Calculated properties

According to r2SCAN+D3(BJ)-ATM, Y2VAsO8 in I-4m2 has a mean electron mass of 2.14 m_e. At the DFT (r2SCAN) level, Cs4Au2SbP in Amm2 shows a mean electron mass of 0.47 m_e. According to DFT-LDA, YScO2H2 in P-4m2 has a mean electron mass of 0.82 m_e. At the DFT-LDA level, sodium lithium silver carbide (NaLi2Ag3C6) in R32 shows a mean electron mass of 0.32 m_e.